First-principles data

Compound  Symmetry  System  Method  Remark  Result
fragmentation pathway [SnCl(OH)$_3$]⁺ → Sn(OH)$_3$ + [Cl]⁺ (gas phase)  -  -  ωB97M-V//ωB97X-D3(BJ)  not checked against measurements  fragmentation energy at 0 K 5.97 eV
the aqueous cleavage of the Ge-Ge bond of GeH3-GeH3 (a cluster model of germanium) by OH⁻  -  3 further explicit waters, etchant at 1 mol/L, direct path with no adduct  PBE0-D3(BJ)/SMD//B3LYP-D4  this method missed its lab check; ωB97M-V's barriers for Ge and SiGe are far above those from measured etch rates  Gibbs free energy of activation ΔG‡ at 25 °C for the greatest climb from the reactants or any previously reached minimum 101.4 kJ mol⁻¹; log10(k$_{Eyring}$/s⁻¹) per bond at 25 °C with 1 mol/L etchant -5.0
amorphous mixed oxide of indium, gallium and zinc in the atomic proportions 1:3:2  -  Ga atom (bonded to 5 O; 3.74 Å from the defect) at an O vacancy (charge +2; the missing O was bonded to 3 Ga; nearest metals Ga at 1.9 Å, Ga at 1.9 Å, Ga at 2.4 Å, Zn at 2.7 Å and Zn at 3.1 Å)  r²SCAN  such values missed their lab check; a learned potential made the glass  ⁷¹Ga C_Q 12.8 MHz; EFG asymmetry parameter η 0.27
the gas-phase reaction Ba(tfac)2 → Ba(tfac) + tfac  -  tfac: trifluoroacetylacetonato  a collision-limit estimate on PBE0-D3(BJ)  not checked against measurements  upper-limit estimate of log10(k$_∞$ / s⁻¹) at T = 200 °C -32.5; upper-limit estimate of log10(k$_∞$ / s⁻¹) at T = 300 °C -23.2; upper-limit estimate of log10(k$_∞$ / s⁻¹) at T = 400 °C -16.7
gaseous CF3CHFCHF2  -  name: 1,1,1,2,3,3-hexafluoropropane  r2SCAN-D4//ωB97X-D3(BJ)  this method's mean absolute error is over its lab check's limit  ionization energy without geometry relaxation 12.10 eV
AlSb  F-43m  H$_{Sb}$, Δμ$_i$ = 0 for all elements, relative to the elemental phases  r2SCAN+rVV10 with HSE06 band edges  not checked against measurements  energy of defect formation with the Fermi level at the gap centre 3.34 eV; most stable charge state with the Fermi level at midgap 0.00 e
the gas-phase dissociative electron attachment e⁻ + B(tBu)Cl2 → B(tBu)Cl + Cl⁻  -  -  ωB97M-V//ωB97X-D3(BJ)  not checked against measurements  minimum energy thermochemically required for the reaction at 0 K 1.72 eV
δ-ZnCl2(100)  -  reaction Zn* + 2 Cl* + 2 CH3OH(g) → Zn vacancy + Zn(OCH3)2(g) + 2 HCl(g) at a top Zn atom (originally bonded to 4 Cl), 1.82 nm² cell  HSE06-D3(BJ)//r2SCAN+rVV10  r2SCAN+rVV10 missed its lab check on which materials etch  overall energy of reaction per atom etched 4.84 eV
transformation of SiF(OH)$_2$(CH$_3$) plus H$_2$O into CH$_4$ plus SiF(OH)$_3$ under aqueous conditions  -  1 M undissociated species in pure water, implicit solvent only  ωB97M-V/SMD//B3LYP-D4  checked against only a few measurements  ΔG at 25 °C -93.9 kJ mol⁻¹; electronic reaction energy ΔE -82.8 kJ mol⁻¹
aqueous conversion of [Ga(C2H3O2)(OH)(H2O)4]⁺ (octahedral, singlet, ligand bound by 1 carboxyl O) to [Ga(C2H3O2)(OH)(H2O)3]⁺ (octahedral, singlet, ligand bound by 2 carboxyl O)  -  balanced by liquid water; ligand, in any protonation state: acetate  ωB97M-V/SMD//B3LYP-D4 with no outer waters  not checked against measurements  standard Gibbs energy difference (products − reactants) at 25 °C -1.2 kJ mol⁻¹
AlMe3 adsorbed on amorphous InGaZnO4 with 6.9 OH per nm²  -  0.86 intact molecules per nm²  RPA+rSE@PBEsol//r2SCAN+rVV10  not checked against measurements; one small patch, and a learned potential made the glass; counts from the monomer, though the vapour can be largely dimers; the surface is metastable, as it has a lower form; at best metastable, as a reacted form is lower in r2SCAN+rVV10  E$_{slab}$+ads − E$_{slab}$ − E$_{ads}$,free -1.74 eV
dissociation of adsorbed AlCl$_2$ into adsorbed AlCl and Cl on Cu(111)  -  -  r2SCAN+rVV10//rev-vdW-DF2  the same calculation in rev-vdW-DF2 missed its lab check  forward activation barrier from the adsorbed reactant 0.25 eV
reaction SiClOC(CH3)(CHC(CH3)(O))* → acac* + SiCl* on Sc/Si-terminated ScSi(010) (axes c < a < b)  -  acac: acetylacetonate  harmonic transition-state theory on optB88-vdW//rev-vdW-DF2  the same calculation in rev-vdW-DF2 missed its lab check on barriers; the program warned about an electronic state; a bond is so stretched that an adsorbate may be little more than its pieces; the path may rise further; only an estimate, as no saddle converged; further bonds break past the saddle  log10 of the reverse rate constant in s⁻¹ at 300 °C, per site at unit coverages 6.5
bare ruthenium(0001)  -  HfCl4 adsorbed on a full inhibitor layer of bis(dimethylamino)dimethylsilane (bound by SiMe2(NMe2)2 → SiC6H17N2* + ½ H2; 1.9 per nm²), less one molecule per cell,, surface cell area 1.57 nm², p = 10 Pa  transition-state theory on optB88-vdW//r2SCAN+rVV10  not checked against measurements; with estimated vibrations  log10 θ$_{eq}$ of the intact molecule at 250 °C, neglecting reactions 0.0
α-quartz SiO$_2$  P3$_2$21  Ga$_{Si}$, charge +1, spin 1, about C1 symmetry, nucleus: O with 1 Si at 1.61 Å and 1 Ga at 1.74 Å, 2.86 Å from the atom with the most spin  HSE06  HSE06, which gave the structure, may spread the hole too far  N$_p$↑ − N$_p$↓ in the atom's PAW sphere 0.082 electrons
gas-phase reaction BF3(NCMe) → BF3 + MeCN  -  NCMe: acetonitrile  r2SCAN-D4//PBE0-D3(BJ)  this method missed its lab check  bond dissociation enthalpy at 298 K 34.2 kJ mol⁻¹
hydroxylated (001) surface of anatase TiO$_2$, bearing 4.7 terminal OH groups per square nanometre  -  reaction O-H* + Hf(NMe2)4 → O-Hf(NMe2)3* + HNMe2 (first ligand exchange), 1.28 nm² slab cell  r2SCAN+rVV10  this method missed its lab check on barriers; no saddle was found  E$_a$ from the start of the path 0.00 eV; overall kinetic barrier for reaction and desorption (largest cumulative climb between any state and a later one) 0.60 eV
bare Si(001)-2×1 surface  -  reaction AsH3(g) → AsH2* + H* (dissociative adsorption; AsH2 goes to the Si atom and H to the P atom) at the two atoms of one dimer (bare Si and bare P), 2.36 nm² slab cell  RPBE//r2SCAN+rVV10  r2SCAN+rVV10 missed its lab check on barriers  transition-state energy relative to the separated reactants 0.48 eV; activation energy of the reverse reaction 1.60 eV
gas-phase EI fragmentation pathway SnH$_2$F + e⁻ → SnH$_2$ + F⁺ + 2e⁻  -  -  B2GP-PLYP-D3(BJ)//ωB97X-D3(BJ)  not checked against measurements  minimum energy thermochemically required for the reaction at 0 K 21.20 eV
the reaction CNH2* → CNH* + H* on Si-terminated TiSi(210) (axes b < c < a)  -  -  optB88-vdW//rev-vdW-DF2  the same calculation in rev-vdW-DF2 missed its lab check  forward activation barrier from the adsorbed reactant 1.16 eV
amorphous SiO$_2$ (OH/Si = 1/6, modeled as Si$_{36}$O$_{75}$H$_6$)  -  reaction Si-OH + NH3 → Si-NH2 + H2O of one molecule with one Si-OH bond, at a representative 1.61 Å Si–O bond, with the attacked Si coordinated by 4 O, and the leaving O by 1 H and 1 Si at 119° to that bond  PBE0-D3(BJ) on r2SCAN+rVV10 geometries  the same calculation in r2SCAN+rVV10 missed its lab check on reaction energies; the glass is a bond-switching model  reaction energy (relative to the gas-phase molecule and pristine glass, by-product in the gas phase, negative if exothermic) 0.37 eV
alpha-Ti  P6$_3$/mmc  interstitial F (F$_{i}$) diffusion, path: the lowest for long-range travel  PBEsol  -  E$_m$ 1.37 eV
the Mo adatom on bcc Mo(211)  -  in a larger cell of 165 sites, ideal cut  RPBE  not checked against measurements  energy of formation, E$_f$, measured from the bulk 0.82 eV
the second intermediate in the aqueous cleavage of the Si-O bond of Si(OH)F2-OSi(OH)3 (a cluster model of SiO2) by F⁻  -  3 further explicit waters, etchant at 1 mol/L, associative path; at this point: adduct  ωB97M-V/SMD//B3LYP-D4  -  WBI(Si–O_leaving) 0.56; central Si atomic charge (IAO) 1.94 e; IAO atomic charge on the departing O atom -1.05 e
NO adsorbed on Si-terminated ZrSi2(021) (axes c < a < b)  -  -  rev-vdW-DF2  this method missed its lab check on binding energies; the surface itself rearranges  ΔG$_{ads}$ (harmonic approximation, 200 °C, 10 Pa) -1.64 eV; ΔG$_{ads}$ (harmonic approximation, 300 °C, 10 Pa) -1.38 eV; ΔG$_{ads}$ (harmonic approximation, 400 °C, 10 Pa) -1.13 eV
regular Si-Si bond with added 2 F near the interface of Si4O5N2 on Si(001)  -  1.0 Å deep in Si, measured from interface 1  HISS  one site in one model; not checked against measurements  energy change on passivation, with atoms exchanged with F$_2$ molecules and the Fermi level at the centre of the silicon band gap (negative if energy is released) -8.09 eV; passivation reaction energy (negative if exothermic) from 2 HF, releasing H2 (Fermi level at mid-gap of Si) -2.00 eV
TiSi2  Fddd  cleavage on the (110) plane, C54 structure, axes b < a < c, cut between atomic planes 0.72 Å apart, with Si outermost on both sides  r²SCAN  r2SCAN probably overstates the clean faces' magnetism  largest site magnetic moment with the two halves pulled rigidly apart by 2.6 Å 0.22 μB; largest site magnetic moment with the two halves pulled rigidly apart by 3.6 Å 0.26 μB; largest site magnetic moment with the two halves moved rigidly far apart 0.28 μB
non-crystalline Si$_3$N$_4$ with 4.3 surface NH$_2$ and 4.3 surface NH per square nanometer  -  reaction [C6H4S]H* + RuO4 → [C6H4S]ORuO2(OH)* at a full inhibitor layer of benzenethiol (bound by PhSH + NH2* → C6H5S* + NH3; 3.4 per nm²), less one molecule per cell,, surface cell area 1.16 nm², p = 10 Pa  transition-state theory on HSE06-D3(BJ)//r2SCAN+rVV10  not checked against measurements; from a constrained structure, not a true saddle; its edge-sharing tetrahedra may be unusually reactive; one patch of a glass that a learned potential made; the slab has a lower form; the true top may be higher; with estimated vibrations  log10 of net reaction events per site per second at 150 °C, disregarding competing reactions -5.2; log10 of net reaction events per site per second at 250 °C, disregarding competing reactions -4.2; log10 of net reaction events per site per second at 350 °C, disregarding competing reactions -3.5
cleavage of the PH(SiH$_3$)–H bond in gas-phase PH$_2$(SiH$_3$)  -  -  CCSD(T)//ωB97X-D3(BJ)  not checked against measurements  bond cleavage energy at 0 K 3.45 eV
bixbyite In$_2$O$_3$  Ia-3  Sn$_{In}$-Va$_{In}$ complex, charge -1, spin 1/2, on the In site with 6 O at a mean 2.18 Å and the In site with 6 O at a mean 2.19 Å, about C1 symmetry, nucleus: In with 6 O at 2.16 to 2.20 Å, 2.2 Å from the atom with the most spin  r2SCAN on HSE06 geometries  this charge is never the stable one; the isotropic part lacks core polarization  indium-115 isotropic HFC constant -169 MHz; axial hyperfine parameter b for indium-115 (with A∥ = a + 2b) -0.50 MHz
the gas-phase reaction HCl + Si(OCH3)(OSiH3)3 → Si(OH)(OSiH3)3 + CH3Cl  -  second reactant: a molecular model of a methoxy group; surface modeled: silica  transition-state theory with Eckart tunneling on r2SCAN-D4//ωB97X-D3(BJ)  not checked against measurements  base-10 logarithm of the limiting high-pressure rate constant k$_∞$ in cm³ molecule⁻¹ s⁻¹ at 100 °C -42.7; base-10 logarithm of the limiting high-pressure rate constant k$_∞$ in cm³ molecule⁻¹ s⁻¹ at 200 °C -36.6; base-10 logarithm of the limiting high-pressure rate constant k$_∞$ in cm³ molecule⁻¹ s⁻¹ at 300 °C -32.5; base-10 logarithm of the limiting high-pressure rate constant k$_∞$ in cm³ molecule⁻¹ s⁻¹ at 400 °C -29.7
a free-standing (10-10) film of 6 cation layers cut from wurtzite (P63mc) ZnO  -  in-plane lattice relaxed, with areas as cut, bare  r2SCAN+rVV10  not checked against measurements  average bond length in cation layer 1 from the surface (averaged over both surfaces) 1.926 Å; average bond length in cation layer 2 from the surface (averaged over both surfaces) 1.973 Å; average bond length in cation layer 3 from the surface (averaged over both surfaces) 1.973 Å